First-principles data

| Compound | Symmetry | System | Theory | Result | lab value |
|---|---|---|---|---|---|
| orthorhombic Ru4Al3Sn | Pmmm, orthorhombic | on the lattice of Ru4Al3Ge | r2SCAN | DOS near EF (about ±0.2 eV) 0.652 states/eV per atom | - |
| rock-salt ZnO | Fm-3m | - | PBEsol | static dielectric constant ε0 26 | ZnO (P63mc): static permittivity 8.84 |
| cubic K2TaBiO6 | Fm-3m, cubic | - | r2SCAN | formation energy per atom -2.1 eV/atom | - |
| triclinic Hf2TiSe3S3 | P1, triclinic | - | HSE06+D3(BJ) | calculated Eg^dir 1.498 eV | - |